DFT results

[r²SCANh] Ga2SnGeO7 (Cm), on the lattice of In2SnGeO7: calculated band-gap energy = 2.54 eV
[PBEsol] cubic CrRu3 (Pm-3m), +1.6% uniaxial deformation along [001]: calculated band-gap energy = 0.00 eV
[r2SCAN] NbSi2O6 (P-31m), +0.75% uniaxial strain along [0001]: calculated band-gap energy = 0.00 eV
[LC-ωPBE] orthorhombic GaAl4As4Sb (Imm2) (remark: doubtful: the k-mesh, or the interpolation on it, may be too coarse): calculated band-gap energy = 7.29 eV